First-principles data

C-on-Si substitution near the interface of a nitrided SiO₂ layer on 4H-SiC(112̄0), 2.3 Å into the 4H-SiC from interface 1 by HISS (remark: one site in one model; one charge is only metastable; the same calculation in HSE06 missed its lab check) => defect level (0/-1) above E_V of 4H-SiC 3.80 eV, defect level (0/-2) above E_V of 4H-SiC 3.83 eV, defect level (-1/-2) above E_V of 4H-SiC 3.86 eV